## chlorinated monoclinic HfO2(-111), with 9.2 Cl per nm², reaction Hf(C2H5)4* → Hf vacancy + Hf(C2H5)4(g) at a top Hf atom (originally bonded to 4 O and 3 Cl), 1.31 nm² cell
ωB97M-V//r2SCAN+rVV10 results
remark: not checked against measurements; includes the strain of a crowded layer; may include a rearrangement of the surface
E_des of the etch product: 1.65 eV

## Mo_3 on ML 1T-HfS₂, lowest-energy geometry found, no chemical reaction with the support
rev-vdW-DF2 results
remark: the same calculation in r2SCAN+rVV10 missed its lab check; rests on an intact structure that is metastable against reacting with the surface
binding energy per atom relative to isolated adatoms (positive = bound): 0.05 eV
detachment energy of one atom to an isolated adatom: 0.76 eV
formation energy per atom relative to the bulk metal: 2.62 eV
average binding energy per atom of the supported cluster, free-atom reference (positive = bound): 4.14 eV

## INT2 for Si–O cleavage by H₂SO₄ in the SiO₂ cluster model SiF₃-OSiH₃ in aqueous solution, 3 further explicit waters, etchant at 1 mol/L, its parts already together, associative path; at this point: adduct
B3LYP-D4/C-PCM results
Si–O(leaving group) distance: 1.871 Å

## OH_S substitutional complex in monolayer 1T-ZrS₂ without substrate
r2SCAN+rVV10 with spin–orbit coupling results
remark: a shallow level, mostly set by the cell's size; depends on the cell's size; such values missed their lab check
transition level ε(+1/0) measured from the VBM: 1.31 eV
transition level ε(+1/0) measured down from the CBM: 0.19 eV
ε(+1/0) vs. vacuum: -5.45 eV

## gas-phase dissociative electron attachment e⁻ + Zn(allyl)Cl → ZnCl + allyl⁻
B2GP-PLYP-D3(BJ)//ωB97X-D3(BJ) results
remark: not checked against measurements
thermodynamic threshold (T = 0 K): 2.01 eV

## the reaction MoCp(CO)2(NO)* → MoCp(CO)2* + NO* on Mo(110) precovered with 1.1 (Cp) per nm², 1.75 nm² cell
harmonic transition-state theory on RPBE//rev-vdW-DF2 results
remark: it may split as it lands; only an estimate, as no saddle converged; may be too fast, as any rise to the separated fragments isn't counted
base-10 logarithm of the forward reaction rate constant in s⁻¹ at 200 °C: 9.0
base-10 logarithm of the forward reaction rate constant in s⁻¹ at 300 °C: 9.7
base-10 logarithm of the forward reaction rate constant in s⁻¹ at 400 °C: 10.3

## initially bare anatase TiO2(101), after adsorbing 7.8 HBr per nm², removal of one surface atom as H2O(g), 1.16 nm² cell
r2SCAN+rVV10 results
remark: not checked against measurements; a rebuilt layer, which a real surface needn't reach; an upper bound
E_removal (easiest site found, any ligands from the surface): 0.76 eV

## low quartz (silica), copper substitutional on silicon, charge +1, spin 2, about C2 symmetry, nucleus: O with 2 Si at 1.59 to 1.63 Å, 4.22 Å from the atom with the most spin, mean of 2 alike
r2SCAN on HSE06 geometries results
remark: a lower, rearranged state exists; in a test radical the isotropic part was over 25% off the all-electron value
¹⁷O isotropic hyperfine coupling constant: -3.05 MHz
b(¹⁷O) in A∥ = a + 2b: -2.88 MHz